According to r²SCAN, rhombohedral Na4InRh3O8 in R-3m has a mean Bader charge (Na) of 0.87 e, a mean Bader charge (In) of 1.87 e, a mean Bader charge (Rh) of 1.28 e and a mean Bader charge (O) of -1.15 e. At the r2SCAN+rVV10 level, orthorhombic RbNiUSe3 in Cmcm shows a mean Bader charge (Rb) of 0.81 e, a mean Bader charge (Ni) of 0.30 e, a mean Bader charge (U) of 1.89 e and a mean Bader charge (Se) of -1.00 e.